Calculated properties

[r2SCAN meta-GGA] ZrTi4Cu in No. 123 (remark: metallic, and in good metals electrons carry most of the heat): bulk over shear modulus = 2.45, longitudinal sound speed = 5.66 km/s, transverse sound speed = 2.91 km/s, mean sound speed = 3.25 km/s, Debye temperature = 375 K, minimum lattice thermal conductivity = 0.96 W/(m K)
[r2SCAN meta-GGA] Cu6ZnGa2 in No. 12: nearest neighbours (Cu–Ga) = 2.52 Å, nearest neighbours (Cu–Zn) = 2.56 Å
[r2SCAN meta-GGA] Pr5Ru19P12 in No. 189: volume = 15.3 Å³ per atom
[r2SCAN+rVV10] K2PdBr2Cl4 in No. 139: electron density of states mass = 0.58 m_e, effective density of conduction states at 300 K = 1.1e+19 per cm³, distance to the next conduction band = 0.98 eV, hole mass = 1.4 m_e, hole density of states mass = 4.1 m_e, effective density of valence states at 300 K = 2.1e+20 per cm³
[r2SCAN meta-GGA] NbCrP in P-62m: states at the Fermi level per eV per atom of its element (Nb 4d) = 0.56, states at the Fermi level per eV per atom of its element (Cr 3d) = 0.84, states at the Fermi level per eV per atom of its element (P 3p) = 0.076
[r2SCAN+rVV10] C8H20F6N4O6PRh2 in No. 2: nearest neighbours (H–O) = 0.97 Å, nearest neighbours (N–H) = 1.01 Å, nearest neighbours (H–C) = 1.09 Å, nearest neighbours (C–O) = 1.28 Å, nearest neighbours (P–F) = 1.61 Å, nearest neighbours (N–Rh) = 1.97 Å
[r2SCAN+rVV10] C8H14N4OS in P-1: energy above hull = 236 meV/atom, cohesive energy = 4.37 eV/atom, density = 1.42 g/cm³
[r2SCAN+SOC] V6InSi in No. 200: orbital moments (spins along b, V) = -0.010 μB, orbital moments (spins along c, V) = -0.009 μB